DFT results

formula & space group & case & method & result \\
\hline
BaIr2F12 & P-1 & 193Ir Mössbauer spectrum & r2SCAN+rVV10 & Ir Mössbauer isomer shift with respect to iridium metal -0.42 mm/s \\
hexagonal Ba$_3$LaRuIrO$_9$ & P6$_3$mc, no. 186 & recoil-free γ-ray resonance absorption by iridium-193 & r²SCAN & Ir Mössbauer isomer shift with respect to iridium metal -0.58 mm/s \\
Fe2NiIr & I4/mmm & 193Ir Mössbauer spectrum & r²SCAN & Ir Mössbauer isomer shift with respect to iridium metal 1.04 mm/s \\
IrNb3S8 & C2/m & 193Ir Mössbauer spectrum & r2SCAN+rVV10 & Ir Mössbauer isomer shift with respect to iridium metal -1.24 mm/s \\
hexagonal Y$_3$Mg$_3$IrPdCu & P-6, no. 174 & recoil-free γ-ray resonance absorption by iridium-193 & r²SCAN & Ir Mössbauer isomer shift with respect to iridium metal 2.17 mm/s \\
tetragonal CaHfIr$_2$Al & I-4m2, no. 119 & recoil-free γ-ray resonance absorption by iridium-193 & r²SCAN & Ir Mössbauer isomer shift with respect to iridium metal 2.17 mm/s \\
trigonal Ba$_6$Ir$_2$Au & P-31m, no. 162 & recoil-free γ-ray resonance absorption by iridium-193 & r²SCAN & Ir Mössbauer isomer shift with respect to iridium metal 3.14 mm/s \\
trigonal CoAlIrO$_6$ & P-31c, no. 163 & recoil-free γ-ray resonance absorption by iridium-193 & r²SCAN & Ir Mössbauer isomer shift with respect to iridium metal 0.96 mm/s \\
MgNiIr & Imma & 193Ir Mössbauer spectrum & r²SCAN & Ir Mössbauer isomer shift with respect to iridium metal 1.39 mm/s \\
tetragonal Mn$_6$FeIr & P4/mmm, no. 123 & recoil-free γ-ray resonance absorption by iridium-193 & r²SCAN & Ir Mössbauer isomer shift with respect to iridium metal 0.98 mm/s \\
cubic Ir$_2$CoGa & Fm-3m, no. 225 & recoil-free γ-ray resonance absorption by iridium-193 & r²SCAN & Ir Mössbauer isomer shift with respect to iridium metal -0.80 mm/s; quadrupole splitting ΔE$_Q$ of Ir 0.00 mm/s \\
cubic HfFeIrIn & F-43m, no. 216 & recoil-free γ-ray resonance absorption by iridium-193 & r²SCAN & Ir Mössbauer isomer shift with respect to iridium metal 0.47 mm/s \\
monoclinic La$_8$Ni$_2$Ir & C2/m, no. 12 & recoil-free γ-ray resonance absorption by iridium-193 & r²SCAN & Ir Mössbauer isomer shift with respect to iridium metal 3.76 mm/s \\
CaIrGa4 & Pmma & 193Ir Mössbauer spectrum & r²SCAN & Ir Mössbauer isomer shift with respect to iridium metal 0.23 mm/s \\
monoclinic Na$_3$Pd$_3$IrO$_8$ & C2/m, no. 12 & recoil-free γ-ray resonance absorption by iridium-193 & r²SCAN & Ir Mössbauer isomer shift with respect to iridium metal 0.07 mm/s \\
Mg2IrAu & P4/mmm & 193Ir Mössbauer spectrum & r²SCAN & Ir Mössbauer isomer shift with respect to iridium metal -0.43 mm/s \\